According to r2SCAN meta-GGA, the Hf<sub>Ga</sub>-Cl<sub>O</sub> complex in monoclinic gallia has a binding energy (positive if they attract) (Cl_O(+1) + Hf_Ga(+1) → Cl_O–Hf_Ga(+2)) of -0.87 eV.

According to r2SCAN meta-GGA, the (010) surface of Ba2AgSi3 (Fddd) (ending in Ag (out of AgSi2) over Si, 2 Si (out of AgSi2), 4 Ba, AgSi2, Si, Si, AgSi2 and 4 Ba) has an outer atoms move out from slab middle (Ag) of -0.45 Å.

According to r2SCAN meta-GGA, Br migration by the interstitial mechanism in TiO2 (I41/amd) (anatase, charge +1) has a migration barrier (in all three dimensions) of 1.08 eV.

According to HSE06 hybrid DFT, the (011) surface of BiCuO3 (Pnma) (ending in half a plane of O over half a plane of Cu, half a plane of O and Bi, from the bulk band edges) has an ionization energy of 6.98 eV.

At the HSE06 hybrid DFT level, the (101) surface of CaCrP2O7 (P-1) (ending in half a plane of O over Cr, from the bulk band edges) shows an electron affinity of 2.04 eV.

At the r2SCAN meta-GGA level, Zn<sub>3</sub>PtLa(110) (Cmcm, #63) (top layer Zn, then La) shows an outer atoms move out from slab middle (Zn) of -0.06 Å.

According to r²SCAN with HSE06 band edges, Dy<sub>Y</sub> in Hf<sub>3</sub>Y<sub>4</sub>O<sub>12</sub> (P-1, #2) (Wyckoff 2i, x = 0.19, y = 0.39, z = 0.68, growth conditions giving the defect its lowest formation energy) (remark: further charges may be stable) has a formation energy with Fermi level in mid gap of 0.12 eV.

According to r2SCAN meta-GGA, Nb<sub>4</sub>NiS<sub>8</sub>(0001) (P6<sub>3</sub>/mmc, #194) (top layer half a layer of Ni, then 4 S) has a moment within spheres of topmost atoms (Ni) of 0.88 μB.

According to r²SCAN with HSE06 band edges, Zr<sub>Si</sub> in 3C-carborundum (F-43m, #216) (in the growth environment that most promotes this defect) has a formation energy with Fermi level at valence band top (charge 0) of 3.51 eV.

According to r2SCAN meta-GGA, corundum-type dititanium trioxide(0001) (R-3c, #167) (top layer Ti, then 3 O) has an outer atoms move out from slab middle (Ti) of -0.50 Å.

According to r²SCAN+U+rVV10, ordered MnI<sub>0.5</sub>Br<sub>1.5</sub> (P-3m1, #164) has a calculated band gap of 3.08 eV.

According to r2SCAN meta-GGA, AlInMgF<sub>6</sub>(11-20) (P312, #149) (top layer F, then F and F) has a tensile surface stress averaged over directions of 0.2 N/m.

At the r2SCAN meta-GGA level, h-RuZrAs(10-10) (top layer RuZrAs, then Ru and, on the other side, top layer Ru, then As) shows a mean surface energy of 1.94 J/m² and a mean tensile surface stress averaged over directions of 3.3 N/m.

According to r²SCAN with HSE06 band edges, O vacancy in δ′-SrSiO3 (P21/c) (site 4e at 0.4 0.63 0.55, in the growth that favours it most) (remark: further charges may be stable) has a formation energy with Fermi level in mid gap of 0.54 eV.

At the r2SCAN meta-GGA level, MnTi<sub>2</sub>Hf(011) (Immm, #71) (top layer Ti, then Mn) shows a work function of 3.30 eV.

According to r2SCAN meta-GGA, a (001) slab of UPd2S4 (I41/a) (outermost layer half a layer of Pd, subsurface 2 S, from the bulk band edges) has an ionization energy of 6.11 eV.

At the DD-RSH-CAM level, F<sub>Se</sub> in α-tin(II) selenide (Pnma, #62) (remark: further charges may be stable) shows a transition level above valence band (+1/0) of 0.97 eV and a transition level below conduction band (+1/0) of 0.00 eV.

According to r²SCAN with HSE06 band edges, V<sub>Te</sub> in Bi<sub>3</sub>TeO<sub>9</sub>B (P6<sub>3</sub>, #173) (in the growth environment that most promotes this defect) has a formation energy with Fermi level at valence band top (charge +4) of 3.38 eV, a formation energy with Fermi level at valence band top (charge +3) of 4.24 eV, a formation energy with Fermi level at valence band top (charge +1) of 6.12 eV, a formation energy with Fermi level at valence band top (charge -1) of 7.81 eV, a formation energy with Fermi level at valence band top (charge -2) of 9.37 eV and a formation energy with Fermi level at valence band top (charge -3) of 11.21 eV.

At the r2SCAN meta-GGA level, Ir<sub>3</sub>LaSi<sub>7</sub>(0001) (R-3c, #167) (top layer La, then 3 Si and, on the other side, top layer 3 Si, then Ir<sub>3</sub>Si) shows a mean surface energy of 1.71 J/m² and a mean tensile surface stress averaged over directions of 2.3 N/m.

According to r²SCAN with HSE06 band edges, N<sub>O</sub> in ordered Hf<sub>0.75</sub>Zr<sub>0.25</sub>O<sub>2</sub> (P1, #1) (1a (0.81, 0.75, 0.74)) has a unpaired electrons (charge +3) of 0.00, a unpaired electrons (charge +2) of 1, a unpaired electrons (charge +1) of 0.00, a unpaired electrons (charge 0) of 1 and a unpaired electrons (charge -1) of 0.00.

At the r²SCAN+rVV10 with HSE06 band edges level, Ti<sub>Al</sub> in wurtzite aluminium antimonide shows a unpaired electrons (charge +1) of 0.00, a unpaired electrons (charge 0) of 1 and a unpaired electrons (charge -1) of 2.

According to HSE06 hybrid DFT, N on O's site in BaSbO2Cl (Cmcm) (remark: further charges may be stable) has a transition level above valence band (0/-1) of 1.23 eV and a transition level below conduction band (0/-1) of 2.75 eV.

According to r2SCAN meta-GGA, Ruddlesden–Popper Ti<sub>3</sub>La<sub>2</sub>Li<sub>2</sub>O<sub>10</sub>(101) (top layer half a layer of O, then La, from the bulk band edges) has an ionization energy of 5.67 eV.

According to HSE06 hybrid DFT, H<sub>i</sub> in TiMg<sub>6</sub>O<sub>8</sub> (Fm-3m, #225) has a transition level above valence band (+1/0) of 4.29 eV and a transition level below conduction band (+1/0) of 1.18 eV.